Calculated properties

compound	space group	system	method	remark	result
PtAl2	Fm-3m	fluorite-type structure, in shear on (110) along [1-10], other stresses relaxed	r2SCAN	past the first instability in r2SCAN	interatomic distance of the Al-Al neighbours stretched most by the load at 14% strain in shear 3.186 Å; interatomic distance of the Al-Al neighbours stretched most by the load at 17.5% strain in shear 3.252 Å; interatomic distance of the Al-Al neighbours stretched most by the load at 21% strain in shear 3.317 Å; interatomic distance of the Al-Al neighbours stretched most by the load at 24.5% strain in shear 3.382 Å; interatomic distance of the Al-Al neighbours stretched most by the load at 28% strain in shear 3.446 Å; interatomic distance of the Al-Al neighbours stretched most by the load at 31.5% strain in shear 3.511 Å
ScAl3	Pm-3m	L12 structure, under a constant hydrostatic pressure of 4 GPa, in tension along [100], other stresses relaxed, stress and strain counted from the hydrostatic state	r2SCAN	past the first instability in r2SCAN	length of the most stretched Al–Al bond at 30% tensile strain 3.259 Å; length of the most stretched Al–Al bond at 32.5% tensile strain 3.296 Å; length of the most stretched Al–Al bond at 35% tensile strain 3.334 Å
Al	Fm-3m	under a constant hydrostatic pressure of 8 GPa, in tension along [111], other stresses relaxed, stress and strain counted from the hydrostatic state	r2SCAN	past the first instability in r2SCAN	length of the most stretched Al–Al bond at 17.5% tensile strain 3.059 Å